| Compound | Space group | System | Functional | Remark | Result |
|---|---|---|---|---|---|
| tetragonal MnPt3 | P4/mmm, no. 123 | (001)-plane biaxial strain: +1.6% | r²SCAN | doubtful | energy relative to the unstrained cell 6.747 meV/atom |
| rhombohedral NpO2F2 | R-3m, no. 166 | uniaxially strained by +1% along [11-20] | HISS | - | magnetic moment 0.20 μB/atom |
| rhombohedral Co4Cu3 | R-3m, no. 166 | - | GGA-PBEsol | - | density of states within about 0.2 eV of the Fermi level 0.691 states/eV per atom; spin polarisation near the Fermi level -52.63 %; largest spin moment on one atom 1.628 μB |
| tetragonal Co2Ir4GaAl | P4/mmm, no. 123 | - | MACE-MPA-0 (machine-learned potential) | - | shear modulus (Hill average) 67.47 GPa; Young's modulus (Hill average) 186.2 GPa; elastic constant C11 396.4 GPa; elastic constant C12 136.1 GPa; elastic constant C13 243.3 GPa; elastic constant C33 289.1 GPa |
| In3GaNPAs2 | Cm | - | r²SCAN | - | formation energy -0.26 eV/atom |
| Pb2MgZnSe4 | Pmmm | - | LDA | doubtful: it includes the strain energy of another functional's geometry | formation energy -0.51 eV/atom |
| cubic RhPt3 | Pm-3m, no. 221 | (001)-plane biaxial strain: -1.2% | r²SCAN | - | volume 14.8 Å³/atom |
| tetragonal VIrGe | P-42m, no. 111 | - | HSE | - | volume 16.3 Å³/atom |
| cubic TiRhCoZn | F-43m, no. 216 | - | WC | doubtful: it includes the strain energy of another functional's geometry | formation energy -0.56 eV/atom |
| trigonal VHf3S4Te4 | P3m1, no. 156 | sheared by +3.6% between the [11-20] and [0001] axes | mBEEF | - | magnetic moment 0.10 μB/atom |
| cubic BaSnF6 | Fm-3m, no. 225 | - | r²SCAN | - | volume 23.7 Å³/atom |
| InAl7As7P | Cm | - | GGA-PBEsol | - | volume 23.2 Å³/atom |
| In5Al3As4Sb4 | R3m | - | r2SCAN+D3(BJ)-ATM+SOC | - | volume 29.2 Å³/atom |
| Ir7Ni | Fm-3m | +3% uniaxial strain along [110] | GGA-PBEsol | - | density 20.88 g/cm³; mean distance to the nearest neighbour 2.682 Å; shortest distance from Ni to its first shell of neighbours 2.682 Å; longest distance from Ni to its first shell of neighbours 2.770 Å; mean transverse strain -0.733 % |
| orthorhombic Fe5Ni3 | Cmmm, no. 65 | - | r²SCAN | - | formation energy -0.04 eV/atom |
| V4Mn4Co | I4/mmm | - | GGA-PBEsol | - | magnetic moment 0.40 μB/atom |